Calculated properties

Crystal; Symmetry; Case; Theory; Remark; Result
NbNiB; P-62m; Co substituting for Ni, 1 in 9; r²SCAN+rVV10; -; "electronic density of states near the Fermi level (within about 0.4 eV) 0.495 states/eV per atom; spin polarization near the Fermi level -3.20 %; total spin magnetic moment of the cell 1.623 μB; largest on-site spin moment 1.332 μB"
SrI2-type europium(II) iodide; -; -; DFT-PBEsol; -; largest on-site spin moment 6.942 μB
ScHf3Al8; Cm, no. 8; Cd_Al center (site 2 of 4), 1 in 24; optB88-vdW; doubtful: it includes the strain energy of another functional's geometry; ΔE_sub 1.01 eV
Y5RhAu4 (110); P4/mmm, no. 123; 9.9 Å film; DFT-r2SCAN; -; WF 3.35 eV
CaPtAs (11-20); P-6m2, no. 187; 6.3 Å film; DFT-PBEsol; -; WF 4.15 eV
Ba3FeN3; P6_3/m, no. 176; O_N center, 1 in 12; DFT-PBEsol; -; "cell parameter a 7.907 Å; unit-cell edge length c 5.513 Å; average distance from the dopant site to its nearest neighbor 1.838 Å; change in cell volume per atom -0.543 %"
In4AlP2As3; Cm, no. 8; -; rMS-RPBEl; doubtful: it includes the strain energy of another functional's geometry; formation energy -0.28 eV atom⁻¹
Li2ZnSi; F-43m, no. 216; -; DFT-r2SCAN; -; m_e* 0.41 mₑ
HZn2BO4; P21; Fe substituting for Zn (site 2 of 2), 1 in 8; DFT-PBEsol; -; ΔE_sub 1.72 eV
Sr3Ag2; R-3; neutral Ag-on-Sr antisite (4-fold site), 30-atom cell; vdW-DF-C09; -; electronic density of states near the Fermi level (within about 0.4 eV) 0.636 states/eV per atom
La2FeZnO6; R-3, no. 148; neutral Fe_La center, 40-atom cell; PBEsol+DMFT; -; "largest lasting magnetic moment of any d shell in the paramagnetic regime 4.748 μB; maximum instantaneous local moment of a d shell 4.771 μB"
GaAl4AsSb4 (100); Imm2, no. 44; 8.6 Å film; rev-vdW-DF2; doubtful: it includes the strain energy of another functional's geometry; surface energy 0.68 J/m2
CoAl11; P-3m1; -; HSE12s; -; "electronic density of states near the Fermi level (within about 0.4 eV) 0.338 states/eV per atom; spin polarization near the Fermi level 2.11 %; largest on-site spin moment 1.875 μB"
Al2Se2Te; I4_1md, no. 109; -; AM05; -; "theoretical maximum bandgap in the neighbourhood of the Fermi energy 2.466 eV; theoretical energy separation between the highest filled and lowest empty states 2.466 eV"
Pd3Tl2S2; R-3m, no. 166; -; DFT-r2SCAN; -; bulk modulus B 61 GPa
Si7C; Pm, no. 6; -; DFT-HSE06; -; electronic density of states near the Fermi level (within about 0.4 eV) 0.037 states/eV per atom
GeSi7; Pmn2_1, no. 31; Sn_Ge center, 1 in 4; DFT-r2SCAN; -; "cell parameter a 3.888 Å; cell length b 15.54 Å; unit-cell edge length c 5.485 Å; mean distance between the dopant and its 4 nearest neighbours 2.536 Å; change in cell volume per atom 1.547 %"
FeAl6Ge2; P31m; As substituting for Ge, 1 in 12; DFT-PBEsol; -; ΔE_sub -0.25 eV
B4P2AsSb; R3m; -; DFT-PBEsol; doubtful: the gap is so narrow that the bands may be inverted; hole effective mass (harmonic mean over directions) 0.302 mₑ
breathing pyrochlore CuInCr4S8; -; Cl_S center (next to 3 Cr and 1 In), 1 in 16; DFT-PBEsol; -; ΔE_sub 0.38 eV
Y2Ir3NiAl4; P-4m2, no. 115; neutral Ni_Y center, 30-atom cell; DFT-PBEsol; doubtful: it relaxed to a cell whose proportions differ from the given one's by over 8%; electronic density of states near the Fermi level (within about 0.4 eV) 0.521 states/eV per atom
RuPtNi2Al4; P4/mmm, no. 123; -; DFT-r2SCAN; -; "cell parameter a 4.170 Å; unit-cell edge length c 5.845 Å"
Cu2GeSe3 (copper germanium selenide); Cmc2_1, no. 36; (010) surface plane, 10.1 Å film; PBEsol+D3(BJ); doubtful: it includes the strain energy of another functional's geometry; surface energy 0.62 J/m2
FeSbSe; P21/c; Mn substituting for Fe, 1 in 12; DFT-r2SCAN; doubtful; "total spin magnetic moment of the cell 1 μB; largest on-site spin moment 3.266 μB"
KBi2SbO6; R3, no. 146; neutral V_K center, 40-atom cell; r²SCAN+D3(BJ); -; "total spin magnetic moment of the cell 1 μB; largest on-site spin moment 0.137 μB"
BaCo2B2 (101); I4/mmm, no. 139; 13.7 Å film; DFT (LDA); -; WF 4.09 eV
AcHgO6I; P312; neutral Ac interstitial, 27-atom cell; DFT-HSE06; -; "theoretical maximum bandgap in the neighbourhood of the Fermi energy 1.780 eV; theoretical energy separation between the highest filled and lowest empty states 0.000 eV"
K2AgVCl6; P-3m1, no. 164; -; PBEsol+SOC; -; theoretical E_g 0.00 eV
Ba3W2O9; R-3m, no. 166; Ca_Ba center (site 1 of 2), 1 in 12; OFR2; doubtful: it includes the strain energy of another functional's geometry; ΔE_sub 0.64 eV
Ti4CP2N; P-3m1, no. 164; As_P center, 1 in 8; PET-MAD-S 1.6 (machine-learned potential); -; ΔE_sub 0.55 eV
Mn2ZnGa; Fm-3m, no. 225; -; DFT-PBEsol; -; cell parameter a 5.839 Å
ZrNi5Pt3; Imm2, no. 44; -; SevenNet-0 (machine-learned potential); -; bulk modulus B 213 GPa